Crystal; Symmetry; System; Functional; Remark; Electron affinity [eV]
BaSr5O6; C2/m; (111) surface, top layer Sr2O2, then BaSrO2, from the bulk band edges; DFT-r2SCAN; -; 0.27
Cu2ZnSiSe2S2; Fmm2; (113) surface, ending in Se over Si, from the bulk band edges; DFT-r2SCAN; -; 3.93
BaNi4O8; R-3m; (0001) surface, top layer half a plane of Ba, then 4 O, from the bulk band edges; DFT-HSE06; -; 1.49
Ba12Cl5F19; P-62m; (11-20) surface, ending in Cl2F over 2 F, from the bulk band edges; DFT-HSE06; -; 0.69
hexagonal barium aluminate; P63; (0001) surface, top layer Ba3O3, then BaO, from the bulk band edges; DFT-HSE06; -; -0.10
Mn4B2S6O25; P-3; (10-10) surface, top layer 2 O, then O, from the bulk band edges; DFT-HSE06; -; 2.96
CsNiBr3; P63/mmc; (11-20) surface, ending in half a plane of CsNiBr over Br, from the bulk band edges; r2SCAN+U+rVV10; -; 3.11
YZr4O9; P1; (10-1) surface, top layer 2 O, then 2 O and Zr, from the bulk band edges; DFT-HSE06; -; 2.66
SrCaAuBi; F-43m; (331) surface, top layer half a plane of Au, then Ca, from the bulk band edges; r2SCAN+rVV10; -; 2.86
zircon-type yttrium arsenate; I41/amd; (101) surface, top layer Y, then 2 O, from the bulk band edges; DFT-r2SCAN; -; 1.18
In6TeO12; R-3; (10-11) surface, top layer InO2, then In, from the bulk band edges; DFT-HSE06; -; 5.18
Sr4Ti5Si4O22; C2/m; (20-1) surface, ending in half a plane of Ti over 2 O, from the bulk band edges; DFT-HSE06; -; 4.25
Ca3NiMnO6; R-3c; (10-11) surface, ending in Ca over O, from the bulk band edges; r2SCAN+U; -; 1.77
Sr3MoO6; P21/c; (001) surface, top layer O, then 2 Sr, from the bulk band edges; DFT-r2SCAN; -; 2.00
TiO(SO4)·H2O; P212121; (001) surface, ending in O over OH, from the bulk band edges; DFT-HSE06; -; 4.38
fergusonite holmium niobate; -; (11-1) surface, top layer O, then Ho, from the bulk band edges; DFT-r2SCAN; 4f levels left out; 1.82